Simulation summary

Q: What does r2SCAN+rVV10 give for an isolated slab with 8 metal-atom layers built from bulk ferroelectric Pca21 Hf0.5Zr0.5O2 in the (011) orientation (polar axis c, Hf and Zr in alternate planes, with 3 × (O replaced by 2 F) on each face per 37 Å² cell) (remark: not checked against measurements; includes the effect of the field from its faces' net charge; rough, as the bare film leaves this phase)?
A: The ΔE_rxn per O exchanged for 2 F (clean-slab reference, HF consumed, H2O formed, negative if favored) is -1.848 eV.

Task: estimate the one-shot HSE06 on r2SCAN+rVV10 orbitals and geometries result for an isolated slab with 8 metal-atom layers built from bulk ferroelectric Pca21 HfO2 in the (011) orientation (polar axis c, with 1 × (NH2⁻ added on the positive face and H⁺ added on the negative face) per 37 Å² cell) (remark: not checked against measurements; rough, as the bare film leaves this phase).
Answer: ΔE per surface charge pair added by NH3 uptake, vs. the bare slab (negative if favorable) -0.263 eV

Task: estimate the PBEsol on r2SCAN+rVV10 geometries result for an isolated ZrO2(111) slab of 5 cation planes built from the cubic P-43m phase (with 2 H2O taken up on each face per 45 Å² cell) (remark: the same calculation in r2SCAN+rVV10 missed its lab check; the film left that phase as it relaxed, and what it became depends on the search; the bare film was held to its symmetry).
Answer: binding energy per adsorbed H2O relative to the pristine film (negative for favorable binding) -1.297 eV